DFT results

With optB88-vdW//rev-vdW-DF2, we obtain for CH$_2$CH(a) → C$_2$H$_2$(a) + H(a) on the Rh(111) facet (remark: not checked against measurements) a reaction energy (each species adsorbed separately) of -0.37 eV.

Calculations on the reaction Ta((CH3)3CN)(NH)* → Ta((CH3)3CNH)N* on N-terminated ε-TaN(10-11) with r2SCAN+rVV10//rev-vdW-DF2 (remark: this method puts whole depositions too far uphill) yield a reaction energy (each species adsorbed separately) of 0.07 eV.

With r2SCAN+rVV10, we obtain for the reaction Si-C + HF → Si-F + H-C of one molecule with one Si-C bond in hydrogenated amorphous SiCN with 39 atomic percent hydrogen (simulated as Si$_{36}$N$_{22}$C$_{28}$H$_{54}$) (for one representative 1.89 Å Si–C bond, attacked Si coordinated by 3 N and 1 C, leaving C by 2 H and 2 Si, at 107°, 110° and 115° to the breaking bond) (remark: this method missed its lab check on reaction energies; the glass is a bond-switching model) a reaction energy (from the free gas and the empty glass, negative if favourable) of -0.56 eV.

Calculations on the reaction tmm* → CH2C(CH)CH2* + H* on Mo(111) (tmm: trimethylenemethane) with optB88-vdW//rev-vdW-DF2 (remark: not checked against measurements) yield a reaction energy (each species adsorbed separately) of 0.08 eV.